Simulation summary

HSEsol run on SrLa2Cu6 (P6/mmm), (10-10) surface, 6.4 Å film finished: electron work function = 3.3 eV
DFT-LDA run on AgCu₅Zn₄ (P4/mmm, tetragonal), (101) facet, 5.7 Å film finished: electron work function = 4.5 eV
vdW-DF3-opt1 run on GaSb, (100)-oriented slab, about 14 Å thick, with As for the outermost Sb (remark: doubtful) finished: electron work function = 4.5 eV
DFT-LDA run on In₂AlNP₂ (Imm2, orthorhombic), (010) facet, 9.8 Å film finished: electron work function = 4.7 eV
GGA-PBEsol run on Pt₂ZnGe₂ (P3̄m1, trigonal), (101̄0) facet, 11.2 Å film finished: electron work function = 4.8 eV
rev-vdW-DF2 run on Au5Ag, (10-10) film, about 9 Å thick ({11-20} on the underlying hexagonal axes) finished: electron work function = 5.4 eV
BEEF-vdW run on Ag8In3 (C2/m), (110) surface, 11.2 Å film finished: electron work function = 4.3 eV
vdW-DF3-opt2 run on PtPd₂Te₆, (112̄0)-oriented slab, about 10 Å thick ({10-10} on the underlying hexagonal axes), with Se for the outermost Te finished: electron work function = 5.5 eV
GGA-PBEsol run on Ba5Ga (P4/mmm), (110) surface, 5.8 Å film finished: electron work function = 2.4 eV
GGA-PBEsol run on Y₃Cu₂Zn₄, (001)-oriented slab, about 8 Å thick (on the ordered crystal's own axes), with Sc for the outermost Y finished: electron work function = 3.7 eV
r²SCAN+rVV10 run on Nb₅Ni (Cmmm, orthorhombic), (010) facet, 13.2 Å film finished: electron work function = 4.7 eV
GGA-PBEsol run on Ta8Mo (I4/mmm), (100) surface, 14.7 Å film finished: electron work function = 3.9 eV
r²SCAN run on NbV₄Mn₅ (P4/mmm, tetragonal), (101) facet, 8.5 Å film finished: electron work function = 3.9 eV
MS0 run on BaZnAlSi2 (I-4m2), (100) surface, 8.9 Å film finished: electron work function = 3.4 eV
GGA-PBEsol run on Sr₂Au₃Ga₆ (P6̄2m, hexagonal), (101̄0) facet, 6.8 Å film finished: electron work function = 3.5 eV
GGA-PBEsol run on La₈Zn, (110)-oriented slab, about 8 Å thick ({100} on the underlying cubic axes), with Sm for the outermost La finished: electron work function = 2.8 eV